Calculated properties

LaSi<sub>2</sub> (P6/mmm), (11-22) facet by r2SCAN+rVV10 -> surface energy σ 0.9 J/m^2
Co<sub>4</sub>(HPO<sub>2</sub>Cl)(H<sub>2</sub>PO<sub>2</sub>)<sub>3</sub>Cl<sub>4</sub>·4H<sub>2</sub>O (P1) by r2SCAN+U+rVV10 -> E<sub>exf</sub> 9.4 meV/Å²
SrCaPb<sub>2</sub>O<sub>6</sub> (Pmn2<sub>1</sub>) by r2SCAN -> magnetic moment per atom 0.0 μB per atom
GeO(SeO<sub>4</sub>) (C2/c) by r2SCAN -> magnetic moment per atom 0.0 μB per atom
Mg<sub>4</sub>FeO<sub>5</sub> (I4/m) by r2SCAN+U -> magnetic moment per atom 0.0 μB per atom
Ni<sub>3</sub>Nb<sub>7</sub>O<sub>20</sub> (Cmmm), (110) facet by r2SCAN -> surface energy σ 1.1 J/m^2
Ba<sub>7</sub>Hf<sub>4</sub>O<sub>13</sub>(O<sub>2</sub>)<sub>2</sub> (C2/c) by HSE06 -> computed energy band gap 4.8 eV
Ni<sub>4</sub>GaSi<sub>7</sub> (I-42m) by r2SCAN -> magnetic moment per atom 0.0 μB per atom
Lu<sub>3</sub>Pd<sub>4</sub> (I4/mmm), (001) facet by r2SCAN+rVV10 -> vacuum work function 4.6 eV
Y<sub>3</sub>Ga<sub>3</sub>V<sub>2</sub>O<sub>12</sub> (Ia-3d) by r2SCAN -> bulk elastic modulus 173 GPa
MoTeO<sub>6</sub> (Pc), interstitial copper atom (Cu<sub>i</sub>) by r2SCAN (remark: may include the filling of a band) -> E<sub>bind</sub> (single Cu interstitial) -0.41 eV
MgBeGa (Pnma) by r2SCAN -> volume 15 Å³/atom
Lu<sub>3</sub>Hf<sub>2</sub>N<sub>5</sub> (R-3m) by r2SCAN -> enthalpy of formation -2.0 eV per atom
VO<sub>2</sub>F·H<sub>2</sub>O (P2<sub>1</sub>), (001) facet by r2SCAN+rVV10 -> surface energy σ 0.2 J/m^2
SrLaSbSe<sub>4</sub> (Pnma) by r2SCAN+rVV10 -> D<sub>calc</sub> 5.61 g cm⁻³, signed distance to the hull of all other phases (positive above) 11 meV/atom, cohesive energy 4.45 eV per atom
CdZn<sub>2</sub>F<sub>6</sub> (P4<sub>2</sub>/mnm) by HSE06 -> computed smallest direct band-gap energy E<sub>g</sub>,dir 5.61 eV, computed E<sub>gap</sub> with SO coupling 5.60 eV
Mg<sub>4</sub>CrRhV<sub>6</sub>O<sub>16</sub> (R-3m) by r2SCAN -> computed energy band gap 0.3 eV
In3Al3SiS8 (C2) by HSE06 -> computed smallest direct band-gap energy E<sub>g</sub>,dir 1.16 eV
SrMn<sub>2</sub>F<sub>6</sub> (P-31m) by HSE06 -> largest atomic magnetic moment 4.29 Bohr magnetons, μ_0M_s 0.84 T, lowest energy among non-FM spin configurations, referenced to FM 0.0 meV per magnetic atom
AgWO4 (P-1) by r2SCAN -> magnetic moment per atom 0.0 μB per atom
Cs<sub>3</sub>Ga<sub>2</sub>AsSe<sub>3</sub> (Pnma) by r2SCAN+rVV10 -> volume 34 Å³/atom
NaPrO<sub>2</sub> (I4<sub>1</sub>/amd), (001) facet, against: Si by band alignment in G0W0 (on r2SCAN's bands) (remark: 4f levels left out) -> G0W0 ionization potential 5.46 eV, EA (G0W0) -0.04 eV, CBO vs Si (G0W0, most stable face) 4.66 eV, G0W0 valence band offset E<sub>v</sub>(Si) − E<sub>v</sub>(material) for the most stable surface -0.48 eV, minimum band offset relative to Si (G0W0) -0.48 eV
B2 CoAl (Pm-3m) by r2SCAN -> volume 11 Å³/atom
LaCoAl (P4/nmm) by r2SCAN -> G-modulus 22 GPa, tensile modulus 58 GPa